| Formula | Symmetry | Case | Theory | Result |
|---|---|---|---|---|
| Sr2AgMg | Amm2 | - | vdW-DF | lowest zone-centre optic mode frequency (negative when imaginary) 67.08 cm-1 |
| orthorhombic InVO4 | - | - | DFT-PBEsol | lowest zone-centre optic mode frequency (negative when imaginary) 101.8 cm-1 |
| SnCSi | P-3m1 | - | MACE-MPA-0 (machine-learned potential) | lowest zone-centre optic mode frequency (negative when imaginary) 59.55 cm-1 |
| La2AlInO6 | P21/c | - | DFT-PBEsol | lowest zone-centre optic mode frequency (negative when imaginary) 86.52 cm-1; mean clamped-ion dielectric constant 4.784; polarization-averaged long-wavelength refractive index 2.187 |
| Rb2SeCl4I2 | I4/m | - | DFT-r2SCAN | lowest zone-centre optic mode frequency (negative when imaginary) 18.28 cm-1; mean clamped-ion dielectric constant 4.051; polarization-averaged long-wavelength refractive index 2.013; extraordinary minus ordinary refractive index 0.356 |
| K2AgLiTeSe | I212121 | - | PET-MAD-S 1.6 (machine-learned potential) | lowest zone-centre optic mode frequency (negative when imaginary) 50.24 cm-1 |
| MgAgCl3 | R-3 | - | DFT (LDA) | lowest zone-centre optic mode frequency (negative when imaginary) 33.61 cm-1; mean clamped-ion dielectric constant 3.813; polarization-averaged long-wavelength refractive index 1.953; extraordinary minus ordinary refractive index -0.029 |
| TaNb2Cr2Mo | Cmmm | biaxially strained by -2.4% in the (010) plane | DFT-HSE06 | lowest zone-centre optic mode frequency (negative when imaginary) 74.99 cm-1 |
| CuPt-ordered In0.5Al0.5P | R3m | - | PET-OMat-S+D3(BJ) (machine-learned potential) | lowest zone-centre optic mode frequency (negative when imaginary) 67.47 cm-1; average lattice thermal conductivity at 300 K 33.52 W/mK; phonon thermal conductivity κ_ph in the plane normal to c at 300 K 36.94 W/mK; phonon thermal conductivity along the c-axis at 300 K 26.68 W/mK; isotopically pure lattice thermal conductivity κ_pure at 300 K, averaged over x, y and z 33.63 W/mK |
| Hg8S6TeSe | Pm | - | Stillinger-Weber (force field) | lowest zone-centre optic mode frequency (negative when imaginary) 48.12 cm-1 |
| SrRuGe3 | I4mm | - | DFT-PBEsol | lowest zone-centre optic mode frequency (negative when imaginary) 102.9 cm-1; phonon-limited basal-plane resistivity at 300 K 43.62 micro-ohm cm; phonon-limited resistivity along the c axis at 300 K 50.01 micro-ohm cm; e-ph coupling constant 0.624; electronic MFP λ_e (T = 300 K) 4.011 nm |
| ordered BaSe0.25Te0.75 | Cmmm | (001) plane strained biaxially by +1.6%, remaining dimensions unchanged | DFT-PBEsol | lowest zone-centre optic mode frequency (negative when imaginary) 43.25 cm-1; mean clamped-ion dielectric constant 5.973; polarization-averaged long-wavelength refractive index 2.444 |